Task: estimate the unimolecular rate theory on CCSD(T)//PBE0-D3(BJ) result for gaseous RhI3 (p = 10 Pa, p(N2) = 100 Pa) (remark: the same calculation in ωB97M-V missed its lab check on main-group rates; the fastest channel needs a change of spin, so may be far slower; a large T1 diagnostic; the program warned about an electronic state; a ground state's spin is unsure).
Answer: log10 of an upper bound on the total one-step unimolecular decomposition rate in s⁻¹ (100 °C) -12.8, log10 of an upper bound on the total one-step unimolecular decomposition rate in s⁻¹ (200 °C) -7.7, log10 of an upper bound on the total one-step unimolecular decomposition rate in s⁻¹ (300 °C) -4.5 and log10 of an upper bound on the total one-step unimolecular decomposition rate in s⁻¹ (400 °C) -2.3